## hexagonal AgCaP (space group P-62m), +0.5% [0001] uniaxial strain
DFT (PBE) results
average lateral strain: -0.132 %

## tetragonal Hf2TiC2N (space group I4mm), -3% [110] uniaxial strain
DFT (PBEsol) results
average lateral strain: 0.530 %